- Ni2RhPt in I-4m2: DFT (r2SCAN) unscreened intraband plasma energy 4.89 eV, minimum unscreened plasma energy over polarizations 4.17 eV, −ε′/ε″ (633 nm) 0.64, solar absorptance of an opaque sample 28 %, T_lum (film thickness 10 nm) 15 %, width of the energy range where the principal components of Re ε differ in sign 0.00 eV
- Sc5Pd4In in P4/mmm: DFT (r2SCAN) unscreened intraband plasma energy 5.35 eV, minimum unscreened plasma energy over polarizations 4.68 eV, lowest plasmon energy 11.17 eV, −ε′/ε″ (633 nm) 0.43, solar absorptance of an opaque sample 42 %, T_lum (film thickness 10 nm) 48 %
- ZrRh2Cu in Fm-3m: DFT (r2SCAN) unscreened intraband plasma energy 4.35 eV, lowest plasmon energy 13.10 eV, solar absorptance of an opaque sample 40 %, T_lum (film thickness 10 nm) 18 %, average interband ε₂ between 800 and 2500 nm 46
- Zr3Rh2PdZn2Al in Amm2: DFT (r2SCAN) unscreened intraband plasma energy 3.41 eV, minimum unscreened plasma energy over polarizations 2.81 eV, lowest plasmon energy 14.67 eV, solar absorptance of an opaque sample 41 %, T_lum (film thickness 10 nm) 19 %, width of the energy range where the principal components of Re ε differ in sign 0.00 eV
- HfNbIr2 in P4/mmm: DFT (r2SCAN) unscreened intraband plasma energy 6.29 eV, minimum unscreened plasma energy over polarizations 6.14 eV, lowest plasmon energy 23.37 eV, solar absorptance of an opaque sample 40 %, T_lum (film thickness 10 nm) 17 %, width of the energy range where the principal components of Re ε differ in sign 0.00 eV
- NiIr3Si2 in P-4m2: DFT (r2SCAN) unscreened intraband plasma energy 7.04 eV, minimum unscreened plasma energy over polarizations 6.58 eV, lowest plasmon energy 22.54 eV, −ε′/ε″ (633 nm) 0.77, solar absorptance of an opaque sample 28 %, T_lum (film thickness 10 nm) 33 %
- Sc3CSbN in P-3m1: DFT (r2SCAN) unscreened intraband plasma energy 4.05 eV, minimum unscreened plasma energy over polarizations 0.33 eV, lowest plasmon energy 13.41 eV, −ε′/ε″ (633 nm) 0.04, solar absorptance of an opaque sample 46 %, T_lum (film thickness 10 nm) 38 %
- SrLa3Mg4 in Pmmm: DFT (r2SCAN) unscreened intraband plasma energy 2.41 eV, minimum unscreened plasma energy over polarizations 2.24 eV, lowest plasmon energy 10.14 eV, −ε′/ε″ (633 nm) 0.40, solar absorptance of an opaque sample 40 %, T_lum (film thickness 10 nm) 31 %
- CaYAuIn in P4mm: DFT (r2SCAN) unscreened intraband plasma energy 4.53 eV, minimum unscreened plasma energy over polarizations 3.97 eV, lowest plasmon energy 11.68 eV, −ε′/ε″ (633 nm) 0.15, solar absorptance of an opaque sample 39 %, T_lum (film thickness 10 nm) 33 %
- TaNbP in Pnma: DFT (r2SCAN) unscreened intraband plasma energy 4.22 eV, minimum unscreened plasma energy over polarizations 3.81 eV, lowest plasmon energy 21.67 eV, −ε′/ε″ (633 nm) 0.02, solar absorptance of an opaque sample 38 %, T_lum (film thickness 10 nm) 20 %
- Sr2CuGa3Al4 in P-4m2: DFT (r2SCAN) unscreened intraband plasma energy 4.23 eV, minimum unscreened plasma energy over polarizations 2.24 eV, lowest plasmon energy 13.07 eV, solar absorptance of an opaque sample 42 %, T_lum (film thickness 10 nm) 18 %, width of the energy range where the principal components of Re ε differ in sign 0.00 eV
- SrHfZrIr2 in I-4m2: DFT (r2SCAN) unscreened intraband plasma energy 3.32 eV, minimum unscreened plasma energy over polarizations 3.06 eV, lowest plasmon energy 10.60 eV, solar absorptance of an opaque sample 52 %, T_lum (film thickness 10 nm) 30 %, width of the energy range where the principal components of Re ε differ in sign 0.00 eV
- Nb4CP2 in P-62m: DFT (r2SCAN) unscreened intraband plasma energy 2.90 eV, minimum unscreened plasma energy over polarizations 2.52 eV, lowest plasmon energy 21.52 eV, solar absorptance of an opaque sample 42 %, T_lum (film thickness 10 nm) 19 %, width of the energy range where the principal components of Re ε differ in sign 0.00 eV
- YMgZnGa in F-43m: DFT (r2SCAN) unscreened intraband plasma energy 4.44 eV, lowest plasmon energy 13.10 eV, solar absorptance of an opaque sample 35 %, T_lum (film thickness 10 nm) 16 %, average interband ε₂ between 800 and 2500 nm 53
- Sr2PtAuGa4 in Amm2: DFT (r2SCAN) unscreened intraband plasma energy 4.50 eV, minimum unscreened plasma energy over polarizations 3.67 eV, lowest plasmon energy 12.45 eV, −ε′/ε″ (633 nm) 0.44, solar absorptance of an opaque sample 40 %, T_lum (film thickness 10 nm) 35 %
- RhAu4Zn5 in P4/mmm: DFT (r2SCAN) unscreened intraband plasma energy 7.12 eV, minimum unscreened plasma energy over polarizations 6.26 eV, −ε′/ε″ (633 nm) 1.5, solar absorptance of an opaque sample 22 %, T_lum (film thickness 10 nm) 32 %, width of the energy range where the principal components of Re ε differ in sign 0.00 eV
- BaAu12 in I4/mmm: DFT (r2SCAN) unscreened intraband plasma energy 4.81 eV, minimum unscreened plasma energy over polarizations 4.45 eV, −ε′/ε″ (633 nm) 0.91, solar absorptance of an opaque sample 33 %, T_lum (film thickness 10 nm) 39 %, width of the energy range where the principal components of Re ε differ in sign 0.00 eV
- ZrBi4 in I-42m: r2SCAN+rVV10 unscreened intraband plasma energy 3.88 eV, minimum unscreened plasma energy over polarizations 3.69 eV, lowest plasmon energy 15.13 eV, −ε′/ε″ (633 nm) 0.10, solar absorptance of an opaque sample 38 %, T_lum (film thickness 10 nm) 18 %
- YNi4As in Cmmm: DFT (r2SCAN) unscreened intraband plasma energy 4.52 eV, minimum unscreened plasma energy over polarizations 3.96 eV, lowest plasmon energy 16.44 eV, −ε′/ε″ (633 nm) 0.54, solar absorptance of an opaque sample 35 %, T_lum (film thickness 10 nm) 33 %
- TiFePdGa in F-43m: DFT (r2SCAN) unscreened intraband plasma energy 3.08 eV, lowest plasmon energy 14.69 eV, solar absorptance of an opaque sample 45 %, T_lum (film thickness 10 nm) 20 %, average interband ε₂ between 800 and 2500 nm 37
- Mg3PtGa3Si2 in P-62m: DFT (r2SCAN) unscreened intraband plasma energy 4.55 eV, minimum unscreened plasma energy over polarizations 4.10 eV, lowest plasmon energy 15.68 eV, solar absorptance of an opaque sample 42 %, T_lum (film thickness 10 nm) 13 %, width of the energy range where the principal components of Re ε differ in sign 0.00 eV
- Sr2Ir4InGa3 in P-4m2: DFT (r2SCAN) unscreened intraband plasma energy 3.73 eV, minimum unscreened plasma energy over polarizations 2.50 eV, lowest plasmon energy 13.02 eV, −ε′/ε″ (633 nm) 0.15, solar absorptance of an opaque sample 41 %, T_lum (film thickness 10 nm) 21 %
- ScRhIrZn in Pmmm: DFT (r2SCAN) unscreened intraband plasma energy 5.48 eV, minimum unscreened plasma energy over polarizations 5.10 eV, lowest plasmon energy 13.08 eV, solar absorptance of an opaque sample 44 %, T_lum (film thickness 10 nm) 23 %, width of the energy range where the principal components of Re ε differ in sign 0.00 eV
- Gd3Sn7 in Cmmm: DFT (r2SCAN) unscreened intraband plasma energy 3.64 eV, minimum unscreened plasma energy over polarizations 2.42 eV, lowest plasmon energy 14.52 eV, −ε′/ε″ (633 nm) 0.25, solar absorptance of an opaque sample 34 %, T_lum (film thickness 10 nm) 18 %